When the Ru(C6H6)(chd)/purge/HCOOH/purge cycle for thermal Ru ALD on Ru(0001) (doses: 10 Pa for 2 s then 100 Pa for 10 s, with 5 s purges, chd: 1,3-cyclohexadiene) is calculated with a mean-field microkinetic model on rev-vdW-DF2 (worse than guessing on published processes) (remark: this model missed its lab check; the model has no sink for the precursor's carbon, so any that stays limits growth; unlimited, CVD-like growth from an endless supply of gas, with solid C favoured), the net per-cycle Ru growth at 100 °C is 2.3 atoms/nm².